{"compound": "Fe4PdAl5", "space_group": "P4/mmm, tetragonal", "method": "DFT-r2SCAN", "states at the Fermi level [per eV per atom]": 0.46}
{"compound": "Ni3Ga", "space_group": "Pm-3m, cubic", "method": "DFT-r2SCAN", "states at the Fermi level [per eV per atom]": 0.52}
{"compound": "Sc3Zr3FeTe2", "space_group": "P-62m", "method": "DFT-r2SCAN", "states at the Fermi level [per eV per atom]": 1.03}
{"compound": "Pd2AgAu3", "space_group": "P4/mmm", "method": "DFT-r2SCAN", "states at the Fermi level [per eV per atom]": 0.40}
{"compound": "Ta4AuZnC2", "space_group": "P-6m2, hexagonal", "method": "DFT-r2SCAN", "states at the Fermi level [per eV per atom]": 0.47}
{"compound": "Bi11Sb", "space_group": "Cm, monoclinic", "method": "r²SCAN+rVV10", "states at the Fermi level [per eV per atom]": 0.057}
{"compound": "Y4NiRh", "space_group": "C2/c, monoclinic", "method": "DFT-r2SCAN", "states at the Fermi level [per eV per atom]": 0.93}
{"compound": "Mg2Ni3Cu", "space_group": "R-3m, rhombohedral", "method": "DFT-r2SCAN", "states at the Fermi level [per eV per atom]": 0.71}